DFT results

orthorhombic thallium strontium vanadium oxide TlSrVO4 (P212121, #19); HSE06; calculated least direct gap: 4.46 eV
tetragonal magnesium mercury zinc selenide Mg2HgZnSe4 (I-42m, #121); HSE06; calculated least direct gap: 2.10 eV; calculated band gap with spin-orbit coupling: 1.97 eV
tetragonal Ag6SiO4(SO4) (I41/amd, #141); HSE06; calculated least direct gap: 0.91 eV
ZnMnSi2O6 (C2/c); HSE06; calculated least direct gap: 3.98 eV; density: 3.87 g/cm³; energy above competing phases: 21 meV/atom
trigonal MnAs2O6 (P-31m, #162); HSE06; calculated least direct gap: 4.03 eV; density: 5.31 g/cm³; energy above competing phases: -45 meV/atom
orthorhombic zinc scandium gallium oxide ZnScGaO4 (Imma, #74); HSE06; calculated least direct gap: 4.56 eV; density: 5.20 g/cm³; energy above competing phases: 48 meV/atom
tetragonal silver uranium fluoride AgUF6 (P42/mcm, #132); HSE06; calculated least direct gap: 3.59 eV; calculated band gap with spin-orbit coupling: 3.34 eV